Simulation summary

[BEEF-vdW] Sn2N2Se in #194: mean atomic volume = 16.7 A^3/atom